[DFT-PBEsol] Pb2CdS2Se (P3m1, no. 156), Se_Pb^{×} center (next to 6 S), 24-site supercell: mean outward NN displacement Δr around the defect = -0.092 Å, maximum host-atom displacement = 0.489 Å
[DFT-PBEsol] LiMnAs (P4/nmm, no. 129), V_Mn^{×} center, 24-site supercell: mean outward NN displacement Δr around the defect = -0.068 Å, maximum host-atom displacement = 0.110 Å
[DFT-PBEsol] Ti2HfCN2 (P3m1, no. 156), V_N^{×} center (next to 3 Hf and 3 Ti), 24-site supercell: mean outward NN displacement Δr around the defect = 0.058 Å, maximum host-atom displacement = 0.088 Å
[DFT-PBEsol] SiGe (Cm, no. 8), V_Ge^{×} center (site 3 of 3), 32-site supercell: mean outward NN displacement Δr around the defect = -0.320 Å, maximum host-atom displacement = 0.490 Å
[DFT-r2SCAN] ferroelectric orthorhombic hafnium(IV) oxide, V_O^{×} center (3-fold site), 24-site supercell: mean outward NN displacement Δr around the defect = -0.004 Å, maximum host-atom displacement = 0.070 Å
[PBE+D3(BJ)] Mo2SSe3 (P3m1), neutral Mo vacancy (next to 3 S and 3 Se), 24-atom cell: mean outward NN displacement Δr around the defect = -0.030 Å, maximum host-atom displacement = 0.112 Å
[DFT-PBEsol] Si4C3Ge (P6_3mc, no. 186), Si_C^{×} center, 32-site supercell: mean outward NN displacement Δr around the defect = 0.258 Å, maximum host-atom displacement = 0.398 Å
[DFT-PBE] LiMg2Pt (R-3m, no. 166), Mg_Pt^{×} center, (111)-oriented, in-plane biaxial strain of +2%, supercell size 32 atoms: mean outward NN displacement Δr around the defect = 0.157 Å, maximum host-atom displacement = 0.163 Å
[DFT-PBEsol] Pd3Cu (I4/mmm, no. 139), V_Cu^{×} center, 32-site supercell: mean outward NN displacement Δr around the defect = -0.020 Å, maximum host-atom displacement = 0.024 Å
[DFT-PBEsol] BaCaW2O8 (I-4, no. 82), Ca_W^{×} center (site 2 of 2), 24-site supercell: mean outward NN displacement Δr around the defect = 0.482 Å, maximum host-atom displacement = 1.007 Å
[DFT-PBE] HfGeO4 (I41/a), neutral Ge-on-Hf antisite, 24-atom cell: mean outward NN displacement Δr around the defect = -0.026 Å, maximum host-atom displacement = 0.183 Å
[r2SCAN+D3(BJ)] molybdenum sulfoselenide (MoSeS) (P-3m1, no. 164), S_Mo^{×} center (next to 6 Se), 36-site supercell: mean outward NN displacement Δr around the defect = 0.117 Å, maximum host-atom displacement = 0.214 Å
[DFT-PBEsol] Al2CTe (R3m), neutral C vacancy, 28-atom cell: mean outward NN displacement Δr around the defect = 0.125 Å, maximum host-atom displacement = 0.721 Å
[DFT-PBE] CuPt-ordered GaAlAs2, V_As^{×} center (next to 3 Al and 1 Ga), 28-site supercell: mean outward NN displacement Δr around the defect = -0.227 Å, maximum host-atom displacement = 0.407 Å
[r2SCAN+D3(BJ)] orthorhombic cupric telluride, V_Te^{×} center, 32-site supercell: mean outward NN displacement Δr around the defect = 0.099 Å, maximum host-atom displacement = 0.745 Å
[DFT-PBEsol] eta2-AlCu, V_Al^{×} center (next to 6 Al and 6 Cu), 30-site supercell: mean outward NN displacement Δr around the defect = -0.057 Å, maximum host-atom displacement = 0.150 Å
[DFT-PBE] Ti4C3N (R-3m, no. 166), N_C^{×} center (site 2 of 2), 32-site supercell: mean outward NN displacement Δr around the defect = 0.001 Å, maximum host-atom displacement = 0.014 Å
[DFT-PBE] distrontium titanate (Sr2TiO4) (Fmmm, no. 69), V_Sr^{×} center, -2% biaxial strain in the (110) plane of the ordered structure, 35-atom supercell: mean outward NN displacement Δr around the defect = 0.124 Å, maximum host-atom displacement = 0.241 Å
[DFT-PBE] thallium monoiodide (TlI) (I4/mmm, no. 139), V_Tl^{×} center, (001)-oriented, in-plane biaxial strain of +1%, supercell size 32 atoms: mean outward NN displacement Δr around the defect = 0.076 Å, maximum host-atom displacement = 0.100 Å
[PBE+D3(BJ)] Hf2ZrSe6 (P-3m1), neutral Zr vacancy, 36-atom cell: mean outward NN displacement Δr around the defect = -0.078 Å, maximum host-atom displacement = 0.091 Å
[DFT-PBE] FeCoSi4 (R-3m, no. 166), Fe_Co^{×} center, 24-site supercell: mean outward NN displacement Δr around the defect = -0.001 Å, maximum host-atom displacement = 0.004 Å
[PBE+D3(BJ)] NbSnS3Se (P3m1, no. 156), V_Se^{×} center, 24-site supercell: mean outward NN displacement Δr around the defect = 0.325 Å, maximum host-atom displacement = 0.377 Å
[DFT-r2SCAN] W4GeSi7 (Amm2, no. 38), V_Si^{×} center (site 4 of 5), 36-site supercell: mean outward NN displacement Δr around the defect = -0.029 Å, maximum host-atom displacement = 0.174 Å
[PBE+D3(BJ)] WSSe (P3m1, no. 156), V_W^{×} center (site 1 of 4), 36-site supercell: mean outward NN displacement Δr around the defect = -0.013 Å, maximum host-atom displacement = 0.162 Å
[r2SCAN+rVV10] tetragonal ferrous telluride (P4/nmm, no. 129), Fe_Te^{×} center, 32-site supercell: mean outward NN displacement Δr around the defect = 0.073 Å, maximum host-atom displacement = 0.253 Å
[rev-vdW-DF2] WSnS2Se2 (P3m1, no. 156), V_Se^{×} center (next to 3 W), 24-site supercell: mean outward NN displacement Δr around the defect = -0.021 Å, maximum host-atom displacement = 0.316 Å
[DFT-PBEsol] Ge3Si2 (Cm, no. 8), V_Si^{×} center (site 2 of 4), 30-site supercell: mean outward NN displacement Δr around the defect = -0.323 Å, maximum host-atom displacement = 0.343 Å
[DFT-PBE] GeSiN2O (Cm, no. 8), V_O^{×} center (next to 2 Ge), 30-site supercell: mean outward NN displacement Δr around the defect = -0.263 Å, maximum host-atom displacement = 0.294 Å
[DFT-r2SCAN] CoNi3 (Cmmm, no. 65), Ni_Co^{×} center, 32-site supercell: mean outward NN displacement Δr around the defect = 0.003 Å, maximum host-atom displacement = 0.014 Å
[DFT-PBEsol] GeSi3O8 (P2/m, no. 10), Si_Ge^{×} center, 48-site supercell: mean outward NN displacement Δr around the defect = -0.072 Å, maximum host-atom displacement = 0.081 Å
[DFT-r2SCAN] Hf4CN3 (Pm-3m, no. 221), V_C^{×} center, 32-site supercell: mean outward NN displacement Δr around the defect = 0.056 Å, maximum host-atom displacement = 0.056 Å
[DFT-PBEsol] CdHgZn3S5 (Cm, no. 8), V_Zn^{×} center (site 2 of 3), 30-site supercell: mean outward NN displacement Δr around the defect = 0.004 Å, maximum host-atom displacement = 0.122 Å